First-principles data

Task: estimate the r2SCAN result for Sc2TiP3 [C2/m] (remark: metallic, and in good metals electrons carry most of the heat).
Answer: K/μ 1.50, vl 7.73 km s⁻¹, vt 4.59 km s⁻¹, average sound speed v_avg 5.09 km s⁻¹, Debye characteristic temperature 583 K and minimum lattice thermal conductivity 1.4 W/(m·K)

Q: What does r2SCAN give for IrCoTiHf [No. 216] (remark: metallic, and in good metals electrons carry most of the heat)?
A: The K/μ is 2.46, the vl is 4.81 km s⁻¹, the vt is 2.47 km s⁻¹, the average sound speed v_avg is 2.77 km s⁻¹, the Debye characteristic temperature is 330 K and the minimum lattice thermal conductivity is 0.87 W/(m·K).

Q: What does r2SCAN give for GaCa3Ge3 [No. 44] (remark: metallic, and in good metals electrons carry most of the heat)?
A: The K/μ is 1.43, the vl is 5.02 km s⁻¹, the vt is 3.02 km s⁻¹, the average sound speed v_avg is 3.34 km s⁻¹, the Debye characteristic temperature is 346 K and the minimum lattice thermal conductivity is 0.74 W/(m·K).

Q: What does r2SCAN give for AuPdBaGe2 [No. 129] (remark: metallic, and in good metals electrons carry most of the heat)?
A: The K/μ is 2.52, the vl is 3.73 km s⁻¹, the vt is 1.90 km s⁻¹, the average sound speed v_avg is 2.13 km s⁻¹, the Debye characteristic temperature is 227 K and the minimum lattice thermal conductivity is 0.54 W/(m·K).

Q: What does r2SCAN give for Sn3NiLa [No. 65] (remark: metallic, and in good metals electrons carry most of the heat)?
A: The K/μ is 1.63, the vl is 4.33 km s⁻¹, the vt is 2.51 km s⁻¹, the average sound speed v_avg is 2.79 km s⁻¹, the Debye characteristic temperature is 286 K and the minimum lattice thermal conductivity is 0.62 W/(m·K).

Task: estimate the r2SCAN result for AlAu4Mg2Sc [No. 166] (remark: metallic, and in good metals electrons carry most of the heat).
Answer: K/μ 2.90, vl 3.82 km s⁻¹, vt 1.86 km s⁻¹, average sound speed v_avg 2.09 km s⁻¹, Debye characteristic temperature 239 K and minimum lattice thermal conductivity 0.62 W/(m·K)

Task: estimate the r2SCAN result for MnMo3Zr2 [No. 166] (remark: metallic, and in good metals electrons carry most of the heat).
Answer: K/μ 2.58, vl 5.58 km s⁻¹, vt 2.82 km s⁻¹, average sound speed v_avg 3.16 km s⁻¹, Debye characteristic temperature 361 K and minimum lattice thermal conductivity 0.92 W/(m·K)

Q: What does r2SCAN give for MnRhPt6 [Fm-3m] (remark: metallic, and in good metals electrons carry most of the heat)?
A: The K/μ is 2.82, the vl is 4.47 km s⁻¹, the vt is 2.19 km s⁻¹, the average sound speed v_avg is 2.46 km s⁻¹, the Debye characteristic temperature is 298 K and the minimum lattice thermal conductivity is 0.81 W/(m·K).

Q: What does r2SCAN give for AgTiB [No. 164] (remark: metallic, and in good metals electrons carry most of the heat)?
A: The K/μ is 1.74, the vl is 5.91 km s⁻¹, the vt is 3.37 km s⁻¹, the average sound speed v_avg is 3.75 km s⁻¹, the Debye characteristic temperature is 473 K and the minimum lattice thermal conductivity is 1.3 W/(m·K).

Task: estimate the r2SCAN result for Cu4NiMg5 [No. 123] (remark: metallic, and in good metals electrons carry most of the heat).
Answer: K/μ 2.01, vl 5.24 km s⁻¹, vt 2.87 km s⁻¹, average sound speed v_avg 3.20 km s⁻¹, Debye characteristic temperature 387 K and minimum lattice thermal conductivity 1.0 W/(m·K)

Task: estimate the r2SCAN+U result for ScFeCa3Si3O12 [No. 206].
Answer: K/μ 1.77, vl 8.44 km s⁻¹, vt 4.79 km s⁻¹, average sound speed v_avg 5.32 km s⁻¹, Debye characteristic temperature 708 K and minimum lattice thermal conductivity 2.0 W/(m·K)

Task: estimate the r2SCAN+rVV10 result for CuS2F [No. 20] (remark: metallic, and in good metals electrons carry most of the heat).
Answer: K/μ 2.06, vl 4.56 km s⁻¹, vt 2.47 km s⁻¹, average sound speed v_avg 2.76 km s⁻¹, Debye characteristic temperature 328 K and minimum lattice thermal conductivity 0.84 W/(m·K)